Calculated properties

Ta2ScN3 (No. 194) by DFT (r2SCAN) => ρ 11.59 g cm⁻³, ΔE vs. competing phases 11 meV per atom, E_coh 7.40 eV atom⁻¹, DOS(EF) 0.02 per eV per atom
Ti2O3F2 (No. 15) by DFT (r2SCAN) => ρ 3.90 g cm⁻³, ΔE vs. competing phases 8 meV per atom, E_coh 6.25 eV atom⁻¹
VO(AsO4) (P4/n) by r2SCAN+U => ρ 3.97 g cm⁻³
Be2Al3BS8 (P-4) by DFT (r2SCAN) => ρ 2.46 g cm⁻³, ΔE vs. competing phases 47 meV per atom, E_coh 4.50 eV atom⁻¹